{"formula": "wolframite-type ScTaO4", "sg": "P2/c", "xc": "DFT (r2SCAN)", "conduction-band effective mass at 7° from the a axis [m_e]": 2.0, "electron mass 7° off the ab-plane normal [m_e]": 2.3, "electron effective mass me* along the b direction [m_e]": 3.0}
{"formula": "rhombohedral Ag2AuInBr6", "sg": "No. 146", "xc": "r2SCAN+rVV10", "electron mass m* in the basal (ab) plane [m_e]": 0.26, "me*[001] [m_e]": 0.36}
{"formula": "Fr2AgAs", "sg": "Cmcm", "xc": "r2SCAN+rVV10", "me*[001] [m_e]": 0.21, "electron m* (∥ a) [m_e]": 0.24, "electron effective mass me* along the b direction [m_e]": 0.48}
{"formula": "monoclinic Na3Mg2MoO6", "sg": "No. 12", "xc": "r2SCAN+U", "electron m* (∥ a) [m_e]": 2.1, "electron effective mass me* along the b direction [m_e]": 15}
{"formula": "tetragonal LiCd2GaS4", "sg": "No. 121", "xc": "DFT (r2SCAN)", "electron mass m* in the basal (ab) plane [m_e]": 0.24, "me*[001] [m_e]": 0.25}
{"formula": "monoclinic Li3ScRh2O6", "sg": "No. 12", "xc": "DFT (r2SCAN)", "electron effective mass me* along the b direction [m_e]": 1.3, "electron effective mass perpendicular to the ab plane [m_e]": 1.8, "electron m* (∥ a) [m_e]": 3.6}
{"formula": "tetragonal Ti3Pd4Sb4", "sg": "No. 121", "xc": "DFT (r2SCAN)", "electron mass m* in the basal (ab) plane [m_e]": 2.1, "me*[001] [m_e]": 1.1}
{"formula": "tetragonal Eu(OH)Br·2H2O", "sg": "No. 129", "xc": "r2SCAN+rVV10", "electron mass m* in the basal (ab) plane [m_e]": 0.44, "me*[001] [m_e]": 0.41}